Calculated properties

Compound	Space group	Case	Method	Result
Rb2TeBr4I2	I4/m	-	PBEsol	formation energy -1.13 eV per atom
trigonal Al1 Ga5 P6	No. 156	-	r²SCAN	volume 20.3 Å³ per atom
orthorhombic As1 Ca2 Mg1 Sb1	No. 36	-	HSE06	calculated smallest direct gap 1.799 eV
γ-Si3N4	Fd-3m	+0.8% uniaxial strain along [001]	r²SCAN	energy relative to the unstrained cell 0.748 meV/atom; uniaxial stress, positive in tension 3.671 GPa